SrTiO3 (perovskite, 8 f.u. cell, 4 Ca in place of Sr), one quasi-random cell, (110) film at -2% biaxial strain, space group Pm by LDA (remark: not checked against measurements; for one orientation of the dopants) → average in-plane normal stress (positive in tension) -7.4 GPa
SrTiO3 (perovskite, 8 f.u. cell, 4 Ca in place of Sr), one quasi-random cell, (001) film clamped to the lattice of SrVO3, space group Pm by r2SCAN+rVV10 (remark: not checked against measurements; for one orientation of the dopants) → average in-plane normal stress (positive in tension) -3.4 GPa, biaxial strain (positive = tensile) -1.27 %
SrTiO3 (perovskite, 8 f.u. cell, 4 Ca in place of Sr), one quasi-random cell, (110) film clamped to the lattice of SrRuO3, space group Pm by LDA (remark: not checked against measurements; functionals give different space groups; for one orientation of the dopants) → average in-plane normal stress (positive in tension) 4.2 GPa, biaxial strain (positive = tensile) 1.09 %